Ti5Co6Ni (#71), +2.25% shear, axes [010] and [100] by MACE-MPA-0 (machine-learned potential) → energy relative to the unstrained cell 1.500 meV/atom, shear stress 1.681 GPa
Ru2Ni6Si3Ge (#6), +0.5% equibiaxial strain in (100) by PET-MAD-S 1.6 (machine-learned potential) → energy relative to the unstrained cell 0.362 meV/atom, mean in-plane stress, positive in tension 0.984 GPa
MoFe2Pt3 (#123), -1.6% equibiaxial strain in (001) by DFT-PBEsol (remark: doubtful) → energy relative to the unstrained cell 9.023 meV/atom
PbMgSe2 (#59), +4.5% shear, axes [010] and [100] by r2SCAN+rVV10 → energy relative to the unstrained cell 7.646 meV/atom, shear stress 1.891 GPa
InGa2 (#139), under biaxial strain of +3% in the (001) plane, other dimensions fixed by DFT-r2SCAN (remark: doubtful: the k-mesh, or the interpolation on it, may be too coarse) → energy relative to the unstrained cell 13.21 meV/atom, mean in-plane stress, positive in tension 2.853 GPa
Pd4Ag (#166), +2% uniaxial strain parallel to [11-20] by DFT-PBEsol → energy relative to the unstrained cell 2.829 meV/atom, uniaxial stress, positive in tension 2.590 GPa
Mg4Zn4S7Se (P3m1), -3% biaxial strain in the (10-10) plane by MACE-MPA-0 (machine-learned potential) → energy relative to the unstrained cell 12.56 meV/atom, mean in-plane stress, positive in tension -3.021 GPa
TaNbN (#8), +1.5% equibiaxial strain in (001) by DFT-r2SCAN (remark: doubtful) → energy relative to the unstrained cell 8.771 meV/atom
Ag2SnS2Te (#36), +1% uniaxial strain parallel to [100] by AM05 → energy relative to the unstrained cell 0.338 meV/atom, uniaxial stress, positive in tension 0.385 GPa
La2Pt3Hg3 (#38), -0.8% equibiaxial strain in (001) by PET-OMAD-S (machine-learned potential) → energy relative to the unstrained cell 1.155 meV/atom, mean in-plane stress, positive in tension -0.997 GPa
alpha-PbO (P4/nmm), -1% uniaxial strain along [100] by r2SCAN+rVV10 → energy relative to the unstrained cell 0.009 meV/atom, uniaxial stress, positive in tension -0.006 GPa
La2CuAu3Sn4 (#115), +0.8% equibiaxial strain in (110) by MACE-MPA-0 (machine-learned potential) → energy relative to the unstrained cell 0.962 meV/atom, mean in-plane stress, positive in tension 0.787 GPa
MgZn3Hg2Te6 (#5), +0.8% equibiaxial strain in (001) by PET-OMAD-S (machine-learned potential) → energy relative to the unstrained cell 0.557 meV/atom, mean in-plane stress, positive in tension 0.353 GPa
LaNiSnSi (#63), +5.4% shear, axes [100] and [010] by SevenNet-0 (machine-learned potential) → energy relative to the unstrained cell 3.155 meV/atom, shear stress 0.914 GPa
Hg6S4SeTe (#156), -2% uniaxial strain parallel to [11-20] by DFT-r2SCAN → energy relative to the unstrained cell 1.244 meV/atom, uniaxial stress, positive in tension -0.757 GPa
Nb3Co2NiSi3 (#156), -1% uniaxial strain parallel to [0001] by SevenNet-l3i5 (machine-learned potential) → energy relative to the unstrained cell 0.260 meV/atom, uniaxial stress, positive in tension -0.521 GPa
USn (#166), +2.4% uniaxial strain parallel to [0001] by DFT (LDA) (remark: doubtful) → energy relative to the unstrained cell 7.342 meV/atom
BaSi7P10 (#1), +0.8% equibiaxial strain in (001) by DFT-r2SCAN → energy relative to the unstrained cell 1.120 meV/atom, mean in-plane stress, positive in tension 1.129 GPa
Ba2CuAgSb2 (#187), -2% uniaxial strain parallel to [11-20] by DFT-PBEsol → energy relative to the unstrained cell 3.323 meV/atom, uniaxial stress, positive in tension -1.726 GPa
TiRh (#123), +1% equibiaxial strain in (001) by r2SCAN+rVV10 (remark: doubtful) → energy relative to the unstrained cell 1.786 meV/atom
Cd2Zn3Se5 (#119), +2.4% equibiaxial strain in (001) by Stillinger-Weber (force field) → energy relative to the unstrained cell 8.998 meV/atom, mean in-plane stress, positive in tension 2.376 GPa
Ba2Bi2O7 (#12), -1.2% equibiaxial strain in (010) by PET-MAD-S 1.6 (machine-learned potential) → energy relative to the unstrained cell 0.882 meV/atom, mean in-plane stress, positive in tension -0.547 GPa
Ti3Ru3IrPt2Sn3 (#44), under uniaxial strain of +2.25% in the [100] direction, other dimensions fixed by MACE-MPA-0 (machine-learned potential) → energy relative to the unstrained cell 5.982 meV/atom, uniaxial stress, positive in tension 5.049 GPa
HfPd2In (#123), under biaxial strain of +1.6% in the (001) plane, other dimensions fixed by MACE-MPA-0 (machine-learned potential) → energy relative to the unstrained cell 7.363 meV/atom, mean in-plane stress, positive in tension 3.851 GPa
Cu3Sn (#194), +3% shear, axes [0001] and [11-20] by DFT-r2SCAN → energy relative to the unstrained cell 2.791 meV/atom, shear stress 2.020 GPa
In4P2BiSb (#25), -1.5% uniaxial strain parallel to [100] by DFT-PBEsol (remark: doubtful: the k-mesh, or the interpolation on it, may be too coarse) → energy relative to the unstrained cell 1.458 meV/atom, uniaxial stress, positive in tension -0.825 GPa
chalcopyrite AgGaSe2 (I-42d), +2.25% shear strain between [001] and [110] by PET-OMat-S+D3(BJ) (machine-learned potential) → energy relative to the unstrained cell 0.763 meV/atom, shear stress 0.446 GPa
AlBN2 (#156), +0.75% equibiaxial strain in (0001) by PET-OMat-S (machine-learned potential) → energy relative to the unstrained cell 1.506 meV/atom, mean in-plane stress, positive in tension 3.790 GPa
W4Mo3 (#166), +2.4% equibiaxial strain in (0001) by EAM (force field) → energy relative to the unstrained cell 28.30 meV/atom, mean in-plane stress, positive in tension 11.70 GPa
HfTi2Cu4Si4 (#44), -1% equibiaxial strain in (010) by CHGNet 0.3.0 (machine-learned potential) → energy relative to the unstrained cell 1.728 meV/atom, mean in-plane stress, positive in tension -1.968 GPa
CsKRhF6 (#156), +3% shear, axes [0001] and [1-100] by PET-OMat-S (machine-learned potential) (remark: doubtful: it relaxed to a cell whose proportions differ from the given one's by over 8%) → energy relative to the unstrained cell 0.349 meV/atom, shear stress 0.194 GPa
Y2Pt4ZnGa3 (P-4m2), -3.6% uniaxial strain along [110], other dimensions held by SevenNet-0 (machine-learned potential) → energy relative to the unstrained cell 13.52 meV/atom, uniaxial stress, positive in tension -6.905 GPa